When Sr on Zr's site next to Ta on Zr's site in monoclinic ZrO2 (P21/c) (charge -1, atom: Sr with 7 O at 2.29 to 2.47 Å, part of the defect) is calculated with HSE06 ΔSCF on r2SCAN geometries (remark: such values missed their lab check, which had only other elements), the core-level Sr 3d binding-energy shift (relative to Sr on Zr's site at charge -2) is 0.29 eV.
When the F_O-Sr_Hf associate in baddeleyite-type HfO₂ (charge -1, on the O site with 3 Hf at 2.04 to 2.14 Å, atom: Sr with 6 O at 2.27 to 2.44 Å and 1 F at 2.30 Å, part of the defect) is calculated with PBEsol ΔSCF on r2SCAN geometries (remark: such values missed their lab check, which had only other elements), the core-level Sr 3d binding-energy shift (relative to Sr on Hf's site at charge -2) is 0.51 eV.
We ran HSE06 ΔSCF on r2SCAN geometries on Sr on La's site next to Y on La's site in hexagonal La2O3 (P-3m1) (charge -1, atom: Sr with 7 O at 2.44 to 2.90 Å, part of the defect) (remark: such values missed their lab check, which had only other elements) and found that its core-level Sr 3d binding-energy shift (relative to Sr on La's site at charge -1) is 0.05 eV.
We ran HSE06 ΔSCF on r2SCAN geometries on the Sr_Hf-Sr_Hf associate in ordered Hf₀.₅Zr₀.₅O₂ (Pc, no. 7) (polar orthorhombic phase, Hf and Zr in alternate (001) planes, charge -2, atom: Sr with 8 O at 2.34 to 3.07 Å, part of the defect) (remark: such values missed their lab check, which had only other elements) and found that its core-level Sr 3d binding-energy shift (relative to Sr on Hf's site at charge -2) is 1.08 eV.